DFT results

DFT (r2SCAN) predicts that the (100) surface of Dy4SnTe3 (I4/mmm) has an adsorption energy of intact NH3 (r²SCAN) of -1.05 eV.

DFT (r2SCAN) gives the (10-10) surface plane of Th-Hg compound ThHg3 (P63/mmc) an adsorption energy of intact NH3 (r²SCAN) of -0.84 eV.

DFT (r2SCAN) gives the B1 ZrN (100) surface an adsorption energy of intact NH3 (r²SCAN) of -0.86 eV.

DFT (r2SCAN) predicts that the (011) surface plane of Dy-Cu-Sn compound Dy3Cu4Sn4 (Immm) has an adsorption energy of intact NH3 (r²SCAN) of -1.20 eV.

DFT (r2SCAN) gives the Heusler SnFeCo2 (110) surface (Fm-3m) an adsorption energy of intact NH3 (r²SCAN) of -0.74 eV.

DFT (r2SCAN) gives the NaCl-type BiLa (100) surface an adsorption energy of intact NH3 (r²SCAN) of -0.84 eV.

DFT (r2SCAN) predicts that the β-MoB (111) surface (Cmcm) has an adsorption energy of intact NH3 (r²SCAN) of -1.11 eV.

DFT (r2SCAN) predicts that the (100) surface plane of LiSc3Te4 (lithium scandium telluride) (I4/mmm) has an adsorption energy of intact NH3 (r²SCAN) of -1.03 eV.

DFT (r2SCAN) gives the (100) surface plane of Nb-Fe-Al compound NbFeAl (Amm2) an adsorption energy of intact NH3 (r²SCAN) of -0.99 eV.

DFT (r2SCAN) gives the (010) surface plane of Ho-Ga compound HoGa (Cmcm) an adsorption energy of intact NH3 (r²SCAN) of -0.97 eV.

DFT (r2SCAN) gives the (011) surface plane of Pr-Cu-Sn compound Pr3Cu4Sn4 (Immm) an adsorption energy of intact NH3 (r²SCAN) of -0.99 eV.

DFT (r2SCAN) predicts that the (001) surface plane of CuMnTiS4 (copper manganese titanium sulfide) (Imma) has an adsorption energy of intact NH3 (r²SCAN) of -1.10 eV.

DFT (r2SCAN) predicts that the (100) surface plane of Hf3ZrO (hafnium zirconium oxide) (Cm) has an adsorption energy of intact NH3 (r²SCAN) of -1.11 eV.

DFT (r2SCAN) predicts that the (103) surface plane of ZrNi5B2 (zirconium nickel boride) (Immm) has an adsorption energy of intact NH3 (r²SCAN) of -1.28 eV.

DFT (r2SCAN) gives the (10-14) surface plane of HfNbC2 (hafnium niobium carbide) (R-3m) an adsorption energy of intact NH3 (r²SCAN) of -0.92 eV.

DFT (r2SCAN) predicts that the (110) surface plane of Mo6Fe3NiN2 (molybdenum iron nickel nitride) (P21) has an adsorption energy of intact NH3 (r²SCAN) of -1.30 eV.